First-principles data

α-alumina in R3̄c, carbon replacing aluminum neighboring calcium replacing aluminum, charge -1, spin 1/2, about C1 symmetry, nucleus: Al with 6 O at 1.83 to 1.97 Å, 2.7 Å from the atom with the most spin / hybrid DFT (HSE06) / Voronoi spin population of the atom: 0.010 electrons / l = 0 projected spin population in the atom's PAW sphere: 0.004 electrons / atomic p spin population ρ_p (PAW sphere): 0.004 electrons / integrated d spin density inside the atomic PAW sphere: 0.002 electrons
Ge (germanium), gallium–vacancy pair, at the measured lattice, charge 0, spin 1/2, about Cs symmetry, nucleus: Ge with 4 Ge at 2.45 to 2.46 Å, 6.29 Å from the atom with the most spin, mean of 2 alike / hybrid DFT (HSE06) (remark: sensitive to the k-mesh) / Voronoi spin population of the atom: 0.018 electrons / l = 0 projected spin population in the atom's PAW sphere: 0.002 electrons / atomic p spin population ρ_p (PAW sphere): 0.008 electrons
4H-silicon carbide, boron replacing silicon neighboring sulfur replacing carbon, 4H polytype, charge 0, spin 1/2, on the hexagonal site of C and the hexagonal site of Si, about Cs symmetry, nucleus: Si with 4 C at 1.88 to 1.89 Å, 3.1 Å from the atom with the most spin, mean of 2 alike / PBEsol on HSE06 geometries (remark: the cell is far too small for this state; sensitive to the k-mesh) / Voronoi spin population of the atom: 0.017 electrons
zircon-type hafnium silicate, boron replacing silicon neighboring titanium replacing hafnium, charge 0, spin 1/2, about Cs symmetry, nucleus: Ti with 8 O at 1.98 to 2.28 Å, part of the defect, 2.03 Å from the atom with the most spin / DD-PBE0 on HSE06 geometries (remark: a lower, rearranged state exists) / Voronoi spin population of the atom: -0.032 electrons
HfO2 in Pca21, Ta on Hf's site, charge -1, spin 1, about C1 symmetry, nucleus: Hf with 7 O at 2.05 to 2.23 Å, 3.42 Å from the atom with the most spin, mean of 2 alike / DD-PBE0 on HSE06 geometries (remark: the electron may be partly the host's own) / Voronoi spin population of the atom: 0.012 electrons
β-Ga2O3 in C2/m, Re on Ga's site, charge +1, spin 3/2, on the Ga site with 6 O at a mean 2.00 Å, about Cs symmetry, nucleus: Re with 6 O at 2.00 to 2.06 Å, part of the defect and with the most spin / PBEsol on HSE06 geometries / Voronoi spin population of the atom: 2.149 electrons
rutile SnO2 in P42/mnm, Zn on Sn's site, charge 0, spin 1, about C2v symmetry, nucleus: Sn with 6 O at 2.01 to 2.08 Å, 4.71 Å from the atom with the most spin, mean of 2 alike / hybrid DFT (HSE06) (remark: a lower, rearranged state exists) / Voronoi spin population of the atom: 0.000 electrons
anatase (titanium dioxide), cobalt replacing titanium, charge 0, spin 1/2, about C2v symmetry, nucleus: Ti with 6 O at 1.94 to 1.96 Å, 3.74 Å from the atom with the most spin, mean of 2 alike / r2SCAN on HSE06 geometries (remark: a lower, rearranged state exists) / Voronoi spin population of the atom: 0.005 electrons